Calculated properties

Crystal, System, Theory, Remark, Result
a-InZnO (In:Zn = 2:1), "O atom (bonded to 2 In and 1 Zn at 1.87 to 2.13 Å), pristine, quenched model 3", r²SCAN with semicore states, such values missed their lab check; a learned potential made the glass, electric quadrupole coupling constant C_Q of the O-17 nucleus 4.58 MHz
2H-tungsten(IV) selenide, "(Cl_Se + N_Se) complex, 2H polytype, lattice parameters from experiment, C3v defect in the 0 charge state", RPBE, -, "interatomic distance d_N–W from the defect N, averaged over 3 adjacent W atoms 2.008 angstrom; interatomic distance d_Cl–W from the defect Cl, averaged over 3 adjacent W atoms 2.554 angstrom"